DFT results

SCAN+rVV10 gives Ba<sub>2</sub>IrZnS<sub>6</sub> in Fm-3m, #225 a density of states within about 0.2 eV of the Fermi level of 1.244 states/eV per atom.

HSE06 gives Sc2Te in P-3m1 a density of states within about 0.2 eV of the Fermi level of 0.712 states/eV per atom.

r2SCAN predicts that Pt<sub>6</sub>GaGe in I-42m, #121 (-0.8% (001) biaxial strain) has a density of states within about 0.2 eV of the Fermi level of 0.537 states/eV per atom, an energy relative to the unstrained cell of 1.333 meV/atom and a mean in-plane stress, positive in tension of -1.805 GPa.

optB86b-vdW gives TaTi<sub>2</sub>Se<sub>6</sub> in C2/m, #12 (-2.4% (001) biaxial strain) a density of states within about 0.2 eV of the Fermi level of 0.441 states/eV per atom.

PBEsol predicts that CrTiTaC<sub>3</sub> in Imm2, #44 has a density of states within about 0.2 eV of the Fermi level of 0.539 states/eV per atom, a spin polarisation near the Fermi level of 39.86 % and a largest spin moment on one atom of 1.542 μB.

optB86b-vdW gives CuAg2AsTe4 in I-4, No. 82 (constrained to the Ag2CuPTe4 lattice) a density of states within about 0.2 eV of the Fermi level of 0.261 states/eV per atom.

PBEsol predicts that Cr4Ga in I4/m has a density of states within about 0.2 eV of the Fermi level of 0.970 states/eV per atom.

WC predicts that RuGe<sub>2</sub> in P4/mmm, #123 (cell parameters taken from RuSi<sub>2</sub>) has a density of states within about 0.2 eV of the Fermi level of 0.306 states/eV per atom.

HSE06 predicts that Cu<sub>3</sub>O<sub>2</sub> in R-3m, #166 has a density of states within about 0.2 eV of the Fermi level of 0.055 states/eV per atom, a spin polarisation near the Fermi level of -100 % and a largest spin moment on one atom of 0.296 μB.

r²SCAN+SOC predicts that Ti<sub>6</sub>CoPt in I4/mmm, #139 (+2% (001) biaxial strain) (remark: doubtful: the average over energy may be far from the value at the Fermi level itself, and can even change the other way) has a density of states within about 0.2 eV of the Fermi level of 1.229 states/eV per atom.

r2SCAN gives AgCu<sub>3</sub>Zn<sub>4</sub> in P4/mmm, #123 a density of states within about 0.2 eV of the Fermi level of 0.233 states/eV per atom.

WC gives ZrTaNb in P3m1, #156 (-1.2% (0001) biaxial strain) a density of states within about 0.2 eV of the Fermi level of 1.351 states/eV per atom, a mean Fermi velocity of 3.017 10⁵ m/s, an energy relative to the unstrained cell of 3.539 meV/atom and a mean in-plane stress, positive in tension of -2.677 GPa.

SCAN predicts that VNi<sub>2</sub>Ge in P2<sub>1</sub>/m, #11 has a density of states within about 0.2 eV of the Fermi level of 0.671 states/eV per atom.

GW (G₀W₀@PBE) predicts that RuPt in P4/mmm, #123 ([001]–[100] shear strain: +3.38%) has a density of states within about 0.2 eV of the Fermi level of 1.376 states/eV per atom and a mean Fermi velocity of 4.633 10⁵ m/s.

r2SCAN gives Y<sub>3</sub>CuO in P4/mbm, #127 a density of states within about 0.2 eV of the Fermi level of 0.707 states/eV per atom.

PBEsol+SOC predicts that chromium monoarsenide in I4<sub>1</sub>md, #109 (cell parameters taken from VAs) has a density of states within about 0.2 eV of the Fermi level of 0.947 states/eV per atom, a largest spin moment on one atom of 1.093 μB and a largest orbital moment on one atom, in size of 0.007 μB. Experimentally, unstrained CrAs (MnP type, Pnma) has an ordered moment of 1.67 μB (for Cr, double helix).